crystal & space group & case & method & density of states within about 0.2 eV of the Fermi level [states/eV per atom] & energy relative to the unstrained cell [meV/atom] & mean in-plane stress, positive in tension [GPa] \\
\hline
Nb$_2$PtPd$_3$ & #25 & (100)-plane biaxial strain: +1.5% & r2SCAN & 0.593 & 8.156 & 5.614 \\